Computed values

| Formula | Space group | Functional | Result | measured |
|---|---|---|---|---|
| Ga5P3Se3 | Cc | r2SCAN+rVV10 | density 4.64 g/cm³; energy above competing phases 3 meV/atom; cohesive energy 3.68 eV/atom | - |
| TaWSe₄ | P6̄m2 | optB86b-vdW | density 8.85 g/cm³; energy above competing phases 17 meV/atom; states at Fermi level 0.47 per eV per atom | W0.50Ta0.50Se2 (alloy, CdCl2 type, R-3m): density = 8.999 g/cm³ (powder, X-ray density) |